tetragonal SrVCoP₂ (100) [No. 119] (5.7 Å film) was studied in GGA-PBEsol, where its density of states within about 0.2 eV of the Fermi level equals 0.640 states/eV per atom, its spin polarisation near the Fermi level equals 33.57 % and its largest spin moment on one atom equals 1.494 μB.

Within GGA-PBEsol, rhombohedral Rh₄BiP₃S₄ [No. 146] is found to have a hole mass (harmonic mean over directions) of 0.471 m_e, a median energy of the optical transitions of 2.938 eV and an energy of mixing from RhBiS and RhPS in the P213 structure of 91.88 meV/atom.

Within WC, the Ta_Cd defect in stannite Cu₂CdSiTe₄ (20% Ta) (remark: doubtful: the moment doesn't fit the electron count, so bands are partly filled on this k-mesh) is found to have a calculated widest gap near the Fermi level of 0.233 eV and a calculated gap between filled and empty levels of 0.000 eV.

Within rMS-RPBEl, a neutral Pb-on-Sc antisite in ScPd2Pb [Fm-3m] (32-atom cell, from the pure elements) (remark: doubtful: it includes the strain energy of another functional's geometry) is found to have a defect formation energy of 2.5 eV.

Within LAK, a neutral Ge-on-Si antisite (site 2 of 5) in GeSi11 [P31m] (36-atom cell, Ge-rich) (remark: doubtful: it includes the strain energy of another functional's geometry) is found to have a defect formation energy of 0.2 eV.

The V_Se× defect (site 1 of 2) in a sheet of Mo₂SSe₂Te (36-atom cell) was studied in r²SCAN, where its height between the outermost atoms equals 3.616 Å, its mean outward shift of the defect site's first shell of neighbours equals -0.012 Å and its largest shift of a host atom equals 0.104 Å.

A neutral P vacancy in Ti5P3 [P63/mcm] (32-atom cell) was studied in GGA-PBEsol, where its density of states within about 0.4 eV of the Fermi level equals 0.869 states/eV per atom.

tetragonal ZrRuPdGa (100) [No. 119] (8.4 Å film) was studied in v2-sregTM, where its density of states within about 0.2 eV of the Fermi level equals 0.567 states/eV per atom.

orthorhombic Cu₂GeS₃ [No. 44] was studied in TASK, where its density of states within about 0.4 eV of the Fermi level equals 0.076 states/eV per atom.

Within r²SCAN, the Sc_Hf defect in tetragonal Hf₂Ge [No. 140] (1 in 16) is found to have a substitution energy of 0.2 eV.

Within r²SCAN, orthorhombic ScTi₃ (001) [No. 63] (7.0 Å film) is found to have a surface energy of 1.9 J/m².

The Co_Fe defect in tetragonal Ti₂MnFePt₂Al₂ [No. 115] (1 in 4) was studied in GGA-PBEsol, where its density of states within about 0.4 eV of the Fermi level equals 0.505 states/eV per atom, its spin polarisation near the Fermi level equals 11.10 %, its net spin moment of the cell equals 4.679 μB and its largest spin moment on one atom equals 1.346 μB.

Within r²SCAN, trigonal Rb₂KNb₃O₉ [No. 156] is found to have a volume of 13 Å³ per atom.

Within r²SCAN, the (100) surface of Fr2WOCl5 [I4mm] (10.7 Å film) is found to have a density of states within about 0.2 eV of the Fermi level of 0.545 states/eV per atom.

Within GGA-PBEsol, K substituting for Ce in CeMnNi4 [F-43m] (1 in 4) is found to have a lattice constant a of 6.865 Å, a mean distance from the doped site to its 16 nearest neighbours of 2.910 Å and a change in volume per atom of 0.900 %.

orthorhombic CoAg₂Ni₆Cu₆ [No. 42] was studied in r²SCAN, where its density equals 9.404 g/cm³, its mean distance to the nearest neighbour equals 2.472 Å, its lattice constant a equals 3.656 Å, its lattice constant b equals 11.00 Å, its lattice constant c equals 17.71 Å and its mean distance from Co to its 12 nearest neighbours equals 2.621 Å.

Within HSE, a (010) film of FePd₅ (about 11 Å thick, with Cu for the outermost Pd) is found to have a calculated band gap of 0.0 eV.

The Hᵢ× defect in tetragonal BaAu₂O₂ [No. 141] (30-atom cell, from the pure elements) was studied in DFT-LDA (remark: doubtful: it includes the strain energy of another functional's geometry), where its defect formation energy equals 0.0 eV.

Within GGA-PBEsol, rhombohedral RbLi₂InCl₆ [No. 148] is found to have a shear modulus (Hill average) of 8.34 GPa, a Young's modulus (Hill average) of 21.34 GPa, an elastic constant C11 of 35.93 GPa, an elastic constant C12 of 11.45 GPa and an elastic constant C13 of 7.23 GPa.

Within TASK, rhombohedral Al₅P₂As₂Sb (112̄0) [No. 160] (6.0 Å film) is found to have an electron affinity of 4.7 eV.

tetragonal Sc₅PdGa₄ (110) [No. 123] (9.4 Å film) was studied in HSE, where its calculated band gap equals 0.0 eV.

The Zn_Cu defect (site 2 of 4) in tetragonal Ag₃Cu₄ [No. 107] (25% Zn) was studied in r²SCAN, where its lattice constant a equals 2.849 Å, its lattice constant c equals 24.68 Å, its mean distance from the doped site to its 13 nearest neighbours equals 2.731 Å and its change in volume per atom equals 2.134 %.

The Ag_Si defect in chalcopyrite MgSiAs₂ (1 in 16) was studied in GGA-PBEsol (remark: doubtful), where its net spin moment of the cell equals 0.488 μB and its largest spin moment on one atom equals 0.037 μB.

The Cd_Cu defect in monoclinic Cu₂In₂S₃Te [No. 5] (1 in 8) was studied in DFT-LDA, where its calculated gap between filled and empty levels equals 0.000 eV.